DFT results

defect chalcopyrite ZnIn<sub>2</sub>Te<sub>4</sub> by HSE06 -> E<sub>form</sub> -0.51 eV atom⁻¹
Mg<sub>8</sub>MoCd<sub>8</sub>Sn<sub>15</sub>As<sub>31</sub>Se in P1 by r2SCAN+rVV10 -> E<sub>form</sub> -0.27 eV atom⁻¹
orthorhombic CaVO<sub>3</sub> in Pnma, no spin by r²SCAN -> mean atomic volume 10.6 Å3/atom
Li<sub>3</sub>Ta<sub>8</sub>Ru<sub>3</sub>Ir<sub>5</sub>Sn<sub>3</sub>Ge<sub>5</sub> in R3m by r²SCAN -> mean atomic volume 16.8 Å3/atom
TiV<sub>2</sub>MoO<sub>10</sub> in P2<sub>1</sub> by r2SCAN+U -> shear modulus 31 GPa, Young modulus 75 GPa
Sr<sub>3</sub>Ga<sub>2</sub>As<sub>2</sub>S<sub>2</sub> in R-3m by HSE06 -> computed band gap 0.88 eV
FrRu2P2 in No. 38 by r²SCAN -> {001} Wulff area fraction 72 %
Cu<sub>2</sub>CdSiSe<sub>4</sub> in I-42m, H interstitial defect (H<sub>i</sub>) by the study of a defect in DD-RSH-CAM (with r2SCAN's lattice and size correction) -> DD-RSH-CAM donor ionization energy 0.72 eV, E<sub>A</sub> − E<sub>VBM</sub> of the defect (DD-RSH-CAM) 1.39 eV, depth of the deepest CTL from the closest band edge (DD-RSH-CAM functional) 0.72 eV, formation energy of interstitial H⁺ with the Fermi level at the valence band maximum (DD-RSH-CAM, H<sub>2</sub> gas reference) 0.73 eV
In10Ga4Se21 in P31c by r2SCAN+rVV10 -> E<sub>form</sub> -0.67 eV atom⁻¹
KNa<sub>11</sub>BiNb<sub>3</sub>O<sub>16</sub> in Cm by r²SCAN -> E<sub>form</sub> -2.18 eV atom⁻¹
Er<sub>4</sub>Mg<sub>3</sub>Si<sub>2</sub> in Cmmm, (130) face by r²SCAN -> γ<sub>surf</sub> 1.09 J m-2
Ni<sub>18</sub>ZnGa<sub>11</sub>Al<sub>6</sub> in P-62m by r²SCAN -> bulk elastic modulus 146 GPa
TaMo<sub>2</sub>Ga<sub>2</sub>B<sub>4</sub> in Pmma by r²SCAN -> density 9.52 g/cc, energy above the lowest-energy combination of other phases 41 meV/atom, cohesive energy E<sub>c</sub> 5.97 eV atom⁻¹, total DOS at the Fermi energy 0.24 per eV per atom
Cd3BeS8 in R3 by r²SCAN -> net spin moment 0.00 μB per atom
Hf<sub>3</sub>Zr<sub>2</sub>Nb<sub>3</sub>N<sub>8</sub> in Cmme by r²SCAN -> shear modulus 151 GPa, Young modulus 385 GPa
Ir<sub>2</sub>As in Fm-3m, (110) face by r2SCAN+rVV10 -> γ<sub>surf</sub> 2.14 J m-2
Sc<sub>2</sub>Zr<sub>7</sub>N<sub>10</sub> in P6<sub>3</sub>/mmc by r²SCAN -> shear modulus 114 GPa, Young modulus 292 GPa
LaCo2B2 in I4/mmm, (105) surface, no spin by r2SCAN+rVV10 -> E<sub>vac</sub> − E<sub>F</sub> 3.02 eV
PdTiRuO<sub>6</sub> in Cmmm by r²SCAN -> largest site-resolved magnetic moment 0.98 Bohr magnetons, magnetization 0.00 T, magnitude of the spin polarization at the Fermi level 0.00 %, magnetic energy difference ΔE = E<sub>other</sub> − E<sub>FM</sub> (lowest-energy other order) -52 meV per magnetic atom
LiCdAl<sub>3</sub>P<sub>4</sub> in P-43m by r²SCAN -> density 2.99 g/cc, energy above the lowest-energy combination of other phases 61 meV/atom, cohesive energy E<sub>c</sub> 3.62 eV atom⁻¹
Gd<sub>2</sub>Si<sub>2</sub>O<sub>7</sub> in P2<sub>1</sub>/c by an estimate of Ce³⁺'s light (r2SCAN+U ΔSCF and a learned potential's force constants, scaled to measurement) -> predicted energy of the 5d–4f luminescence of Ce³⁺ 3.16 eV
NbAu<sub>3</sub> in I4/mmm by r²SCAN -> mean atomic volume 17.4 Å3/atom
Ac4Ti3O12 in R-3, (10-17) surface by r²SCAN -> γ<sub>surf</sub> 1.10 J m-2
KY<sub>2</sub>CuTeSe<sub>3</sub> in Cmcm by HSE06 -> computed band gap 1.77 eV